Calculated properties

Fe₁₅In(CO₃)₁₆ [P1̄, triclinic]; r2SCAN+U; maximum on-site magnetic moment: 3.52 μ_B; μ0M: 0.04 T; energy gain of the FM state over the most stable alternative spin configuration: -5 meV per magnetic atom
Ni₅Cu₂Zn₆ [I4̄3m, cubic]; r2SCAN; V/N: 12 A^3/atom
ordered TlCd₁.₅Zn₀.₅O₅B [Pbam, orthorhombic]; r2SCAN; E_f: -1.5 eV per atom
RuP [P213], (111) surface; r2SCAN (remark: on the Ru side of (111), next to Ru); dissociation barrier of adsorbed H₂ (r2SCAN): 0.10 eV; r2SCAN energy of H₂ fragments coadsorbed on neighboring sites: -0.71 eV; r²SCAN transition state energy for dissociative chemisorption of H₂: -0.52 eV
Nb4O5 [P42/nmc]; r2SCAN; degree of elongation of the equilibrium particle shape: 1.05; flatness of the equilibrium crystal habit: 1; Wulff-averaged surface energy: 1.57 J/m^2; ΔEf (5 nm particle): -2.253 eV per atom; sphericity of the Wulff shape: 0.90
Hf₃Sn₂B₃ [P6̄m2, hexagonal]; PBEsol; total magnetic moment per atom: 0.0 μB per atom
LuSb3Se6 [P21/c]; r2SCAN+rVV10; modulus of elasticity in shear: 12 GPa; modulus of elasticity: 32 GPa
Sc₃SiB₆ [Imma, orthorhombic]; r2SCAN; density: 3.48 g/cc; E_hull (compound itself excluded from the hull): 71 meV atom⁻¹; cohesive energy Ec: 6.13 eV per atom; total density of states (TDOS) at EF: 0.30 per eV per atom
Y₂₃AgAl₈O₄₈ [P1, triclinic], gap: HSE06, wavelength: 589, thickness: 500; r2SCAN with independent particles and HSE06's gap, at long wavelengths; long-wavelength refractive index (IPA): 1.92; Δn(ω→0) in the IPA: 0.060
Y₄N₃ [R3̄m, rhombohedral]; r2SCAN+rVV10; modulus of elasticity in shear: 65 GPa; modulus of elasticity: 164 GPa
Ni₁₂Zn₉Sn₂Ge [P3̄m1, trigonal]; r2SCAN; density: 9.04 g/cc; E_hull (compound itself excluded from the hull): 46 meV atom⁻¹; cohesive energy Ec: 3.51 eV per atom; total density of states (TDOS) at EF: 0.52 per eV per atom
Sr₂Pt [Fm3̄m, cubic]; r2SCAN+rVV10; modulus of elasticity in shear: 15 GPa; modulus of elasticity: 40 GPa
CsGaS₂-mC16 [C2/c, monoclinic]; r2SCAN; density: 3.50 g/cc; E_hull (compound itself excluded from the hull): 13 meV atom⁻¹; cohesive energy Ec: 3.59 eV per atom
NiIrIn₃ [P2₁/m, monoclinic]; PBEsol; V/N: 18 A^3/atom
PdAl₄F₁₅ [P1̄, triclinic]; HSE06; computed band gap Eg: 2.8 eV
Hg5Cd5Te2S8 [C2], neutral Cd vacancy; r2SCAN+rVV10; total magnetic moment difference (cell with one vacancy minus perfect cell): 0.00 μ_B
Bi2CdZnO4Cl2 [Pm]; r2SCAN+D4; density: 6.71 g/cc
Mg₄InPTe₄ [Imm2, orthorhombic]; HSE06; computed band gap Eg: 2.3 eV
BiNb₃O₁₀ [P1̄, triclinic]; r2SCAN; computed band gap Eg: 1.8 eV
(013) TiCuSi surface [Pnma, orthorhombic]; r2SCAN; specific surface energy: 2.1 J/m^2
RbInW₂O₈ [P2/c, monoclinic]; r2SCAN+rVV10; E_f: -2.3 eV per atom
NaTaO₂ [P6₃/mmc, hexagonal]; r2SCAN; density: 9.05 g/cc; E_hull (compound itself excluded from the hull): 17 meV atom⁻¹; cohesive energy Ec: 6.12 eV per atom
ilmenite cadmium metastannate [R3̄, rhombohedral]; HSE06; computed band gap Eg: 2.8 eV [experimental value: band gap = 3.07 eV (ilmenite)]
Cu16Zn8Si7PoTe32 [P-42m]; HSEsol; density: 5.92 g/cc
Hf3V2Si3 [P63/mcm]; r2SCAN; V/N: 16 A^3/atom
RePt [P6̄m2, hexagonal]; r2SCAN; computed band gap Eg: 0.0 eV
Lu₂Os₂O₇ pyrochlore; r2SCAN (remark: the magnetic order is undecided); total magnetic moment per atom: 0.0 μB per atom
MgHf₅N₆ [C2/m, monoclinic]; r2SCAN; density: 12.19 g/cc; E_hull (compound itself excluded from the hull): 22 meV atom⁻¹; cohesive energy Ec: 7.08 eV per atom; total density of states (TDOS) at EF: 0.23 per eV per atom
(110) Fe₅SiB₂ surface [I4/mcm, tetragonal]; r2SCAN; specific surface energy: 2.4 J/m^2
Tl₂Cu₇Mg₁₆Al₇Se₃₂ [P4̄2m, tetragonal]; r2SCANh; V/N: 25 A^3/atom
TlCuS [Pnma, orthorhombic]; r2SCAN+rVV10; modulus of elasticity in shear: 21 GPa; modulus of elasticity: 55 GPa
lanthanum(III) tungstate [Pbcn, orthorhombic]; HSE06; computed band gap Eg: 6.3 eV